Computed values

At the LAK on r²SCAN geometries level, a Zn atom (with a share of the trapped electrons; neighbours O at 1.88, 2.01 and 2.14 Å; nearest metal Ga at 2.44 Å; 1.4 Å from the defect) at an O vacancy (charge 0; the missing O was bonded to 1 Ga and 3 Zn; nearest metals Zn at 1.4 Å, Ga at 1.6 Å, Zn at 2.0 Å, Zn at 2.0 Å and Ga at 3.1 Å) in a-InGaZnO (In:Ga:Zn = 1:3:2) (remark: such values missed their lab check; a learned potential made the glass) shows a quadrupole coupling C_Q of ⁶⁷Zn of 25.8 MHz and a field-gradient asymmetry η of 0.69.